First-principles data

Task: estimate the r²SCAN+rVV10 with HSE06 band edges result for zirconium on the yttrium site in CdCsSe3Y (Cmcm) (at the chemical potential limit most favorable to the defect).
Answer: defect formation energy of the +1 charge state for EF at the valence band edge -1.08 eV, defect formation energy of the 0 charge state for EF at the valence band edge 0.92 eV, defect formation energy of the -1 charge state for EF at the valence band edge 3.79 eV, defect formation energy of the -2 charge state for EF at the valence band edge 7.06 eV and defect formation energy of the -3 charge state for EF at the valence band edge 10.67 eV

Task: estimate the r²SCAN result for the (001) surface of Nb7Mo (P4/mmm) (ending in Nb over Nb, Nb and Mo).
Answer: work function 3.53 eV

Q: What does r²SCAN+rVV10 with HSE06 band edges give for a missing selenium atom in InSbSe (Cm) (2a site at (0.89, 0, 0.22)) (remark: further charges may be stable)?
A: The (0/-) defect level above the top of the valence band is 1.38 eV and the (0/-) defect level below the bottom of the conduction band is 0.13 eV.

Q: What does r²SCAN give for a hole trapped by its own lattice distortion in inverse spinel Ga2MgO4 (Imma)?
A: The polaron stabilization energy is 0.63 eV, the energy level above the valence band maximum is 1.82 eV, the structural distortion energy ΔE_dist is 1.19 eV and the hopping barrier is 0.04 eV.

Task: estimate the r²SCAN+U result for the CrCs2F10H4(10-1) surface (P2_1/c) (H-terminated, with F, F and F beneath).
Answer: displacement of surface hydrogen atoms away from the middle of the slab -0.94 Å

Task: estimate the r²SCAN result for the (111) surface of SrRh2 (Fd-3m) (ending in Sr over 3 Rh).
Answer: work function 1.79 eV

Task: estimate the HSE06 result for C on O's site next to Si on Al's site in α-Al2O3 (R-3c) (remark: C_O–Si_Al(+5) has rearranged away from the named sites; C_O–Si_Al(+5) may not be converged; the host may rearrange around C_O–Si_Al(+5)).
Answer: net spin magnetic moment ms at defect charge +5 0 Bohr magnetons

Task: estimate the HSE06 result for a random solid solution of Cu2SiSe0.75S2.25 (Cc).
Answer: Ec(k) − E_VBM at zone-boundary k = (0, 1, 0) 2.37 eV, Ec(k) − E_VBM at zone-boundary k = (0.5, 0.5, −0.5) 2.46 eV and energy of the lowest conduction band near the k-point (0.6, 0, −0.59) above the valence-band top 2.53 eV